DFT results

Calculations on monoclinic TaMo₃Se₇Cl (Cm, no. 8) (distant dopant pair) with r2SCAN+D3(BJ) yield a cell parameter a of 11.52 Å, a unit-cell parameter b of 6.636 Å, a c-axis length of 12.78 Å and a minimum distance between the two chlorine atoms of 6.654 Å. Calculations on substitutional magnesium on the indium site (site 5 of 7) in monoclinic In₇P₆Sb (Cm, no. 8) (1 of 21 replaced) with DFT-r2SCAN yield a cell parameter a of 7.288 Å, a unit-cell parameter b of 4.208 Å, a c-axis length of 24.58 Å, an average distance from the dopant site to its 4 nearest neighbors of 2.656 Å and an atomic volume change ΔΩ/Ω_0 of -0.823 %. Calculations on substitutional fluorine on the chlorine site in rhombohedral K₃YCl₆ (R3̄, no. 148) (1 of 18 replaced) with DFT-PBEsol yield a cell parameter a of 7.671 Å, a c-axis length of 18.15 Å, a mean separation between the doped site and its nearest neighbour (NN) of 2.099 Å and an atomic volume change ΔΩ/Ω_0 of -3.427 %. With DFT-r2SCAN, we obtain for tetragonal ordered CdS₀.₈Te₀.₂ (I4̄m2, no. 119) a cell parameter a of 4.271 Å and a c-axis length of 29.77 Å. Calculations on cubic CaY₆Se₈ (Fm3̄m, no. 225) with DFT-r2SCAN yield a cell parameter a of 11.50 Å. Calculations on tetragonal Ti₄MoIr₃ (I4/mmm, no. 139) with DFT-r2SCAN yield a cell parameter a of 4.404 Å, a c-axis length of 12.32 Å, a ρ of 12.02 g/cc, a mean nearest-neighbour (NN) spacing of 2.678 Å and a shortest nearest-neighbor distance of 2.676 Å. With DFT-HSE06, we obtain for Ge substituting for Bi in PbBiO2Cl (P21/m) (1 in 8) a cell parameter a of 5.631 Å, a unit-cell parameter b of 5.548 Å, a c-axis length of 6.914 Å, an average distance from the dopant site to its 4 nearest neighbors of 1.912 Å and an atomic volume change ΔΩ/Ω_0 of -0.660 %. With DFT-PBEsol, we obtain for tetragonal EuZn₁₁ (I4₁/amd, no. 141) a cell parameter a of 10.44 Å and a c-axis length of 6.731 Å. Calculations on CaBi2F8 (I4/mmm) with DFT-HSE06 yield a cell parameter a of 5.602 Å, a c-axis length of 11.16 Å, a ρ of 5.785 g/cc, a mean nearest-neighbour (NN) spacing of 2.375 Å and a shortest nearest-neighbor distance of 2.375 Å. With DFT-HSE06, we obtain for monoclinic AgZnInTe₃ (Cm, no. 8) a cell parameter a of 14.93 Å, a unit-cell parameter b of 4.489 Å, a c-axis length of 6.412 Å, a ρ of 5.740 g/cc, a mean nearest-neighbour (NN) spacing of 2.697 Å and a lattice parameter β (conventional cell) of 115.4 deg. With DFT-r2SCAN, we obtain for substitutional phosphorus on the carbon site (site 1 of 5) in rhombohedral WSi₄C₅ (R3m, no. 160) (6.67% P substitution) a cell parameter a of 3.095 Å, a c-axis length of 40.27 Å, an average distance from the dopant site to its 4 nearest neighbors of 2.287 Å and an atomic volume change ΔΩ/Ω_0 of 2.639 %. With DFT-r2SCAN, we obtain for substitutional niobium on the tantalum site in cubic Ta₃Cu (Pm3̄n, no. 223) (1 of 24 replaced) a cell parameter a of 5.099 Å, an average distance from the dopant site to its 14 nearest neighbors of 2.967 Å and an atomic volume change ΔΩ/Ω_0 of 0.006 %. Calculations on tetragonal Y₂Ir₃GaSi₄ (P4̄m2, no. 115) with DFT-r2SCAN yield a cell parameter a of 4.085 Å and a c-axis length of 10.09 Å. With DFT-r2SCAN, we obtain for Ba8Sb5Te (I-4) a cell parameter a of 10.52 Å and a c-axis length of 10.52 Å. With DFT-r2SCAN, we obtain for substitutional niobium on the titanium site in cubic TiFe₃C (Pm3̄m, no. 221) (1 of 8 replaced) a cell parameter a of 3.719 Å, an average distance from the dopant site to its 12 nearest neighbors of 2.629 Å and an atomic volume change ΔΩ/Ω_0 of 0.394 %. With DFT-r2SCAN, we obtain for tetragonal Sc₅Ag₄Zn (P4/mmm, no. 123) a cell parameter a of 3.404 Å, a c-axis length of 16.95 Å, a ρ of 6.100 g/cc, a mean nearest-neighbour (NN) spacing of 2.935 Å and a shortest nearest-neighbor distance of 2.898 Å. With DFT-r2SCAN, we obtain for Co substituting for Ru (next to 11 Cu and 1 Ru) in Ru3Cu8 (C2/m) (1 in 9) a cell parameter a of 8.075 Å, a unit-cell parameter b of 3.724 Å, a c-axis length of 9.339 Å, an average distance from the dopant site to its 12 nearest neighbors of 2.557 Å and an atomic volume change ΔΩ/Ω_0 of 0.204 %. Calculations on monoclinic AuCuF₆ (P2₁/c, no. 14) with DFT-PBEsol yield a cell parameter a of 5.375 Å, a unit-cell parameter b of 5.504 Å, a c-axis length of 9.382 Å, a ρ of 5.466 g/cc, a mean nearest-neighbour (NN) spacing of 1.951 Å and a lattice parameter β (conventional cell) of 124.9 deg. Calculations on substitutional phosphorus on the nitrogen site (next to 4 In and 2 Sc) in monoclinic YSc₄In₃N₈ (P2/m, no. 10) (1 of 16 replaced) with DFT-r2SCAN yield a cell parameter a of 7.992 Å, a unit-cell parameter b of 3.306 Å, a c-axis length of 8.149 Å, an average distance from the dopant site to its 6 nearest neighbors of 2.497 Å and an atomic volume change ΔΩ/Ω_0 of 4.138 %. Calculations on trigonal Bi₃Te₂Se (P3̄m1, no. 164) with r2SCAN+rVV10 yield a cell parameter a of 4.345 Å and a c-axis length of 24.44 Å. With DFT-r2SCAN, we obtain for P substituting for Si (site 7 of 10) in Sn2Si5 (P1) (1 in 20) a cell parameter a of 4.076 Å, a unit-cell parameter b of 9.042 Å, a c-axis length of 9.960 Å, an average distance from the dopant site to its 4 nearest neighbors of 2.380 Å and an atomic volume change ΔΩ/Ω_0 of -0.554 %. With DFT-r2SCAN, we obtain for V substituting for Ag in delafossite AgInO2 (R-3m) (1 in 13) a cell parameter a of 3.292 Å, a c-axis length of 18.95 Å, an average distance from the dopant site to its 2 nearest neighbors of 1.853 Å and an atomic volume change ΔΩ/Ω_0 of 0.487 %. With DFT-r2SCAN, we obtain for orthorhombic IrCo₆Ni₅ (Cmmm, no. 65) a cell parameter a of 3.564 Å, a unit-cell parameter b of 10.28 Å and a c-axis length of 7.234 Å. With DFT-r2SCAN, we obtain for hexagonal Co₃₅Sb (P6̄m2, no. 187) a cell parameter a of 7.469 Å and a c-axis length of 8.104 Å.